Formula	Symmetry	Theory	Remark	E_form [eV per atom]
KCu2AsO4	I222	MACE-MPA-0 (machine-learned potential)	-	-1.2
rhombohedral HgPb₃STe₃	No. 160	MACE-MPA-0 (machine-learned potential)	-	-0.3
hexagonal Co₇Ru	No. 187	SevenNet-l3i5 (machine-learned potential)	-	0.1
K2SnH5F	I4mm	LDA	-	-0.6
rhombohedral TaHfVSe₆	No. 146	r2SCAN+D3(BJ)	doubtful: it includes the strain energy of another functional's geometry	-1.1
orthorhombic AlIn₄P₄Sb	No. 44	r²SCAN	-	-0.4
monoclinic MoV₈Ta	No. 12	HSE	doubtful: it includes the strain energy of another functional's geometry	0.0
HfCu5Au4	C2/m	AM05	doubtful: it includes the strain energy of another functional's geometry	-0.1
PdAu2Zn5	I4/mmm	r²SCAN	-	-0.3
Hf6SnSi	Pm-3	r²SCAN	-	-0.2
triclinic FeW₃S₄	No. 2	MACE-MPA-0 (machine-learned potential)	-	-0.3
monoclinic InYN₂	No. 12	r²SCAN	-	-1.0
monoclinic Sc₄STe₅	No. 12	r²SCAN	-	-1.5
monoclinic VTi₅C₂	No. 6	GGA-PBEsol	-	-0.4
hexagonal Rh₃BaGe₂	No. 191	r2SCAN+SOC	-	-0.7
BaLuO6I	P312	SevenNet-0 (machine-learned potential)	-	-2.0